Simulation summary

Formula	Symmetry	System	Theory	Remark	Result
C14H16MnN2O6	P21/c	-	r2SCAN+rVV10	-	E$_{exf}$ per unit area 17.6 meV Å⁻²; E$_{exfoliation}$ 16 meV atom⁻¹; single-layer ionization energy (IE) 3.47 eV; E$_{vac}$ − E$_{CBM}$ (monolayer) 1.82 eV; single-layer total magnetization 5 μB per formula unit
alpha-quartz GeO$_{2}$	-	complex of an O vacancy and P replacing Ge	HSE06	P_Ge–v_O(+3) has rearranged away from the named sites; P_Ge–v_O(+3) may not be converged	μ$_{spin}$(q = +3) 0 Bohr magnetons